Computed values

antipolar orthorhombic (Pbca) ZrO2 with Ge on 6.25% of the cation sites and Sn on 6.25% of the cation sites, stress-free, one quasi-random Zr28Ge2Sn2O64 cell
functional: r2SCAN+rVV10
mean Bader charge of Ge: 2.48 e
mean Bader charge of Zr: 2.69 e
mean Bader charge of Sn: 2.59 e
mean Bader charge of O: -1.34 e